Computed values

## tantalum(III) nitride (TaN) (P6₃mc, no. 186)
GGA-PBEsol results
DOS within ~0.2 eV of EF: 0.225 states/eV per atom
G_VRH: 70.47 GPa
Young's modulus (Voigt–Reuss–Hill average): 194.3 GPa
c11: 331.8 GPa
c12: 187.3 GPa
c13: 222.3 GPa
measured: TaN (hexagonal): Young's modulus 590 GPa

## Hf1 Mo1 N2 (P6̄m2, no. 187)
rSCAN results
DOS within ~0.2 eV of EF: 0.572 states/eV per atom
mean Fermi velocity ⟨vF⟩: 2.921 10⁵ m/s

## Nb1 O6 Pb2 Zr1 (P4mm, no. 99), +2.4% biaxial strain in the (001) plane
r2SCAN+rVV10 results
remark: doubtful: the average over energy may be far from the value at the Fermi level itself, and can even change the other way
DOS within ~0.2 eV of EF: 0.281 states/eV per atom

## CoNi2Si6 (I4/mmm), -1% uniaxial strain along [100]
GGA-PBE results
DOS within ~0.2 eV of EF: 0.170 states/eV per atom
energy relative to the unstrained structure: 0.803 meV per atom
longitudinal stress in uniaxial tension (+) or compression (−): -1.888 GPa

## Ge2 Ir1 Ni3 Si2 (Pm, no. 6)
GGA-PBEsol results
DOS within ~0.2 eV of EF: 0.285 states/eV per atom

## Ga4 Mo3 Ti3 (Amm2, no. 38)
GGA-PBEsol results
DOS within ~0.2 eV of EF: 0.426 states/eV per atom

## HfCoNiSi2 (I-4m2), +1% uniaxial strain along [110]
GGA-PBEsol results
DOS within ~0.2 eV of EF: 0.668 states/eV per atom
spin polarization near the Fermi level: 2.42 %
maximum atom-resolved spin moment: 0.365 μB
energy relative to the unstrained structure: 0.661 meV per atom
longitudinal stress in uniaxial tension (+) or compression (−): 2.084 GPa

## As1 Ba2 O6 V1 (P4/mmm, no. 123), on the lattice of Ba2SbVO6
r²SCAN results
DOS within ~0.2 eV of EF: 0.173 states/eV per atom
spin polarization near the Fermi level: 54.51 %
maximum atom-resolved spin moment: 0.430 μB

## Se1 Sn1 Te3 W1 (P3m1, no. 156), at 2 GPa
LDA results
DOS within ~0.2 eV of EF: 0.391 states/eV per atom

## L12 TiPt₃ (Pm3̄m, no. 221)
GGA-PBE results
remark: doubtful
DOS within ~0.2 eV of EF: 0.374 states/eV per atom

## Mo1 Re1 S2 Se2 (Cm, no. 8), +1.6% biaxial strain in the (100) plane
GGA-PBE results
DOS within ~0.2 eV of EF: 0.468 states/eV per atom

## K1 La1 Nb1 O6 Zr1 (F4̄3m, no. 216), at 10 GPa
GGA-PBE results
DOS within ~0.2 eV of EF: 0.244 states/eV per atom

## NaLiMn2S4 (Pm), -4.5% biaxial strain in the (001) plane
GGA-PBE results
DOS within ~0.2 eV of EF: 0.409 states/eV per atom
spin polarization near the Fermi level: 99.99 %
maximum atom-resolved spin moment: 3.762 μB
energy relative to the unstrained structure: 14.72 meV per atom
mean biaxial stress (tension positive): -2.574 GPa

## Cd1 Eu1 (R3̄m, no. 166)
LDA results
remark: doubtful
DOS within ~0.2 eV of EF: 1.603 states/eV per atom
spin polarization near the Fermi level: 44.04 %

## Ge1 Si4 Sn3 (Cm, no. 8), -4.5% biaxial strain in the (001) plane, other dimensions held
GGA-PBEsol results
DOS within ~0.2 eV of EF: 0.207 states/eV per atom
energy relative to the unstrained structure: 49.88 meV per atom
mean biaxial stress (tension positive): -7.522 GPa

## C2 Ti1 Zr1 (P4/mmm, no. 123), on the lattice of TiTaC2
SCAN results
DOS within ~0.2 eV of EF: 0.132 states/eV per atom